Computed values

r2SCAN+rVV10 run on 2H-molybdenum diselenide, Pb_Mo (remark: the spin is unsure) finished: unpaired electron number in the q = +1 state = 1, unpaired electron number in the q = 0 state = 2, unpaired electron number in the q = -1 state = 1, unpaired electron number in the q = -2 state = 0.0, Pb site-projected magnetic moment inside the PAW augmentation sphere, defect charge +1 = 0.01 Bohr magnetons, Pb site-projected magnetic moment inside the PAW augmentation sphere, defect charge 0 = 0.01 Bohr magnetons